First-principles data

Q: What does r2SCAN+rVV10 give for polar orthorhombic (Pca21) HfO2 with Ba on 3.12% of the cation sites and compensating vacancies on 1.56% of the O sites ((111) film at -3% biaxial strain, one quasi-random Hf31BaO63 cell)?
A: The mean qB(Ba) is 1.51 e, the mean qB(Hf) is 2.71 e and the mean qB(O) is -1.36 e.

Task: estimate the B2GP-PLYP-D3(BJ)//ωB97X-D3(BJ) result for the gas-phase ion-pair formation e⁻ + CrF5 → CrF4⁺ + F⁻ + e⁻ (remark: not checked against measurements).
Answer: thermochemical threshold at 0 K 9.76 eV

Q: What does PBE0-D3(BJ)//ωB97X-D3(BJ) give for the dissociative attachment process e + MoCl2Br3 → Br + MoCl2Br2⁻ in the gas phase (remark: not checked against measurements)?
A: The thermochemical threshold at 0 K is -1.51 eV.

Task: estimate the DFT (PBEsol) result for the band of the antisymmetric deformation of SiH3 bonded to Si (mixed with the scissor of SiH2 bonded to two Si; 3 modes per cell) at the reacting site after the step Si2H6(g) → Si2H5* + H* (at the two atoms of one dimer (bare Si and bare Si)) on clean Si0.25Ge0.75(001)-2×1 (2.5 nm² cell) (remark: not checked against measurements; the product may have lower forms).
Answer: IIR per cell (E ⊥ surface) 59 km/mol

Task: estimate the r2SCAN+rVV10 result for a coherent Ir film on TiN(111) whose next N plane is entirely O.
Answer: ε = (a∥ − a0)/a0, with a0 from the film's own fcc (111) 10.2 %

Task: estimate the vdW-DF2 result for atomic fluorine adsorbate on unpassivated RuO2(110) (coverage 0.85 per nm²).
Answer: shortest adsorbate–surface F–Ru distance 1.93 Å

Q: What does DFT (PBEsol) give for NaCl-type MgO with 4 Be substituted for Mg per 16 formula units (one quasi-random cell, stress-free, space group P1, pseudocubic axes a ≤ b ≤ c, single domain at 0 K and fixed strain) (remark: the same calculation in r2SCAN+rVV10 missed its lab check; r2SCAN+rVV10 misses the rise in permittivity seen in real (Be,Mg)O films)?
A: The mean zero-frequency dielectric permittivity ε(0) is 10.2, the static εr (E ∥ a) is 9.81, the static permittivity εb is 10.3 and the zero-frequency relative permittivity for E ∥ c is 10.6.

Task: estimate the harmonic transition-state theory on rev-vdW-DF2 result for the reaction Ru(tmm)(CO)3* → Ru(CH2C(CH)CH2)(CO)3* + H* on Ru(0001) precovered with 1.9 tmm per nm² (1.59 nm² cell, tmm: trimethylenemethane) (remark: this method missed its lab check on clean surfaces' barriers; may be too fast, as any rise to the separated fragments isn't counted).
Answer: log10 of the forward rate constant in s⁻¹ at 200 °C 9.2, log10 of the forward rate constant in s⁻¹ at 300 °C 9.9, log10 of the forward rate constant in s⁻¹ at 400 °C 10.3 and log10 of the reactive sticking coefficient at 300 °C, neglecting site blocking by the layer 0.0

Task: estimate the rev-vdW-DF2//r2SCAN+rVV10 result for the reaction O-H* + HfCp(NMe2)3 → O-Hf(C5H5)(NMe2)2* + HNMe2 (HfCp(NMe2)3 = (cyclopentadienyl)tris(dimethylamido)hafnium) at a full inhibitor layer of methanethiol (bound by MeSH + OH* → CH3S* + H2O; 3.3 per nm²), less one molecule per cell, on amorphous HfO2 with 6.7 OH per nm² (1.19 nm² cell) (remark: not checked against measurements; a spectator ligand has slipped on or left its metal; one patch of a glass that a learned potential made).
Answer: ΔE, separated reactants → adsorbed products -1.11 eV

Q: What does DFT (r2SCAN) give for an O atom (bonded to 3 Ga; 3.72 Å from the defect) at interstitial H (charge -1; as H on metal; nearest metals Ga at 1.5 Å, Ga at 2.9 Å, Ga at 2.9 Å, Ga at 3.0 Å and Ga at 3.0 Å) in amorphous Ga2O3 (remark: such values missed their lab check; a learned potential made the glass; usually not the lowest form at this charge; includes a lasting rearrangement of the glass)?
A: The ¹⁷O C_Q is 4.76 MHz and the EFG asymmetry parameter η is 0.45.

Q: What does ωB97M(2)//PBE0-D3(BJ) give for the gas-phase reaction HfMeCl3 → HfMeCl2 + Cl (remark: not checked against measurements)?
A: The bond dissociation enthalpy at 298 K is 522.5 kJ/mol.

Task: estimate the r2SCAN+rVV10 result for the reaction BuPO3H2 → O2P(OH)Bu* + H* (by O-H scission; BuPO3H2 = butylphosphonic acid) on W native oxide, modeled as a-WO3 with 4.1 OH/nm² (1.46 nm² cell) (remark: one patch of a glass that a learned potential made).
Answer: Bader charge of the reacting W atom at the transition state 3.11 e and Bader charge of the reacting H atom at the transition state 0.66 e

Task: estimate the rev-vdW-DF2 result for solid Mo(C5H4tBu)2Br2 (molecular crystal, space group P21212, 2 formula units per primitive cell) (remark: this method missed its lab check on differences between like compounds; probably too high, as the crystal has no thermal expansion or disorder).
Answer: entropy of sublimation at 298 K and 1 bar 221 J/(mol K)

Q: What does RPBE//rev-vdW-DF2 give for the loss of one H atom from adsorbed CH3CH2OH to the W(110) surface, leaving CH3CH2O* and H* (remark: not checked against measurements)?
A: The reaction energy E_rxn, non-interacting separate adsorbates is -1.25 eV.

Q: What does ωB97X-D3(BJ) give for the gas-phase ligand-exchange reaction WF6 + Si2H6 → WHF5 + SiH3SiH2F?
A: The entropy of reaction at 298 K and 1 bar is 53.4 J/(mol K) and the zero-point energy correction to the reaction enthalpy is 1.6 kJ/mol.

Task: estimate the ωB97M-V//ωB97X-D3(BJ) result for the gas-phase dissociation ZrCl4(PMe3)⁺ → ZrCl3(PMe3) + Cl⁺ (remark: not checked against measurements).
Answer: energy change on dissociation at 0 K 9.17 eV